Calculated properties

Al substituting for Zn (Al_Zn) in cubic SnZnRhRu (space group F-43m) (1 in 8) was studied in GGA-PBEsol, where its DOS within ~0.4 eV of E_F equals 0.319 states/eV per atom. Within optB88-vdW, a neutral Sb vacancy defect (Vac_Sb) (5-fold site) in tetragonal HfSb2 (space group P4/nmm) (24-atom cell) is found to have a DOS within ~0.4 eV of E_F of 0.408 states/eV per atom. Within r²SCAN, a neutral Li interstitial defect (Li_i) in orthorhombic InBr (space group Cmcm) (24-atom cell, Br-rich) (remark: doubtful: it includes the strain energy of another functional's geometry) is found to have an E_f of -0.1 eV. Within r²SCAN, Te substituting for P (Te_P) in monoclinic Al2GaPSb2 (space group Cm) (1 in 6) is found to have a lattice constant a of 13.94 Å, a b-axis lattice constant of 4.248 Å, a unit-cell parameter c of 5.936 Å, a mean dopant–neighbour distance over the 4 closest atoms of 2.722 Å and an atomic volume change ΔΩ/Ω_0 of 2.120 %. Within LDA, Cl substituting for O (Cl_O) in cubic CdBa2PoO6 (space group Fm-3m) (1 in 24) (remark: doubtful: it includes the strain energy of another functional's geometry) is found to have a substitution energy of 1.6 eV. tetragonal CaSr2 (110) (space group I4/mmm) (5.8 Å film) was studied in r²SCAN, where its γ_surf equals 0.4 J/m². Within GGA-PBEsol, S substituting for Cl (S_Cl) in monoclinic VH4O2Cl2 (space group C2/m) (1 in 10) (remark: not the ground state) is found to have a net spin magnetisation per cell of 14 Bohr magnetons and a maximum atom-resolved spin moment of 2.261 Bohr magnetons. Within GGA-PBEsol, a neutral N interstitial defect (N_i) in hexagonal Rh3Ta4 (space group P6/mmm) (28-atom cell, Ta-rich) is found to have an E_f of -0.8 eV. Within HSE, a neutral O interstitial (O_i) in rhombohedral MgSrS2O8 (space group R-3) (48-atom cell) is found to have a calculated widest DOS gap near the Fermi level E_F of 7.410 eV and a calculated gap between the highest occupied and lowest unoccupied levels of 7.410 eV. A neutral Mg vacancy defect (Vac_Mg) (next to 4 Ga and 8 Mg) in tetragonal SnGaMg6 (space group P4/mmm) (32-atom cell) was studied in LDA, where its DOS within ~0.4 eV of E_F equals 0.384 states/eV per atom. A neutral W vacancy (site 2 of 3) in NbW3S3Se5 (space group Cm) (24-atom cell) was studied in r2SCAN+rVV10 (remark: doubtful: the cell, or its vacuum, may be too small for this result), where its DOS within ~0.4 eV of E_F equals 0.140 states/eV per atom. Within HSE12, a neutral Cu vacancy (site 3 of 4) in Au3Cu8 (space group C2/m) (33-atom cell) is found to have a DOS within ~0.4 eV of E_F of 0.227 states/eV per atom.